crystal & symmetry & system & functional & remark & result \\
\hline
WReO6 & P4/mmm & +3% uniaxial strain along [001] & LDA & - & density of states within about 0.2 eV of the Fermi level 0.172 states/eV per atom \\
SbTe4 & P4/mcc & - & PBEsol & doubtful & density of states within about 0.2 eV of the Fermi level 0.371 states/eV per atom \\
cubic Ti$_{6}$IrCu & #200 & - & revTPSS & - & density of states within about 0.2 eV of the Fermi level 1.328 states/eV per atom \\
rhombohedral HfTi$_{2}$Nb$_{2}$N$_{5}$ & #160 & -3% axial strain along [11$\bar{2}$0] at fixed cross-section & r2SCAN & - & density of states within about 0.2 eV of the Fermi level 0.355 states/eV per atom; energy relative to the unstrained cell 16.86 meV/atom; uniaxial stress, positive in tension -17.27 GPa \\
Li2MnO2 & Immm & - & PBEsol & not the ground state; doubtful: the run may have ended in a false, metastable or unconverged electronic or spin state & density of states within about 0.2 eV of the Fermi level 0.246 states/eV per atom; spin polarisation near the Fermi level -99.87 %; largest spin moment on one atom 2.485 μB \\
hexagonal LaCo$_{3}$Si$_{2}$ & #191 & - & PBEsol & doubtful & density of states within about 0.2 eV of the Fermi level 0.427 states/eV per atom \\
tetragonal WCo$_{2}$Al & #123 & - & LDA & - & density of states within about 0.2 eV of the Fermi level 0.453 states/eV per atom; mean Fermi velocity 4.005 10⁵ m/s \\
rhombohedral copper indium selenide & #160 & - & PBE & - & density of states within about 0.2 eV of the Fermi level 0.151 states/eV per atom; mean Fermi velocity 2.864 10⁵ m/s \\